Formula; Symmetry; System; Functional; Remark; Surface energy [J/m2]
Hf₄CN₃; R3̄m, No. 166; (101̄4) face; r2SCAN; -; 1.9
Pt₂Ag₅H₄; I4/mmm, No. 139; (001) face; r²SCAN+D4; -; 0.2
ScW2C3; P63/mmc; (0001) surface; r2SCAN; -; 3.6
SmHgW₂O₈; P1̄, No. 2; (011) face; r²SCAN+rVV10; -; 0.8
BaW₆Br₃Cl₁₁; P1, No. 1; (101) face; r2SCAN; -; 0.1
Sr₂CdIrO₆; P2₁/c, No. 14; (101) face; r2SCAN; perhaps lowered by a distortion; 1.1
Co₄Cr₂O₉; P3̄c1, No. 165; (0001) face; r2SCAN; -; 1.9
Cs₄BeBiSb; R3m, No. 160; (0001) face; r²SCAN+rVV10; -; 0.2
Li₂CuIn₂AlTe₆; I4̄2d, No. 122; (103) face; r2SCAN; -; 0.4
PtS; P4₂/m, No. 84; (352) face; r2SCAN; -; 1.1
LaErSc₂O₆; Pmc2₁, No. 26; (211) face; r2SCAN; -; 1.3
Re₂C; P6₃/mmc, No. 194; (101̄1) face; r2SCAN; -; 3.8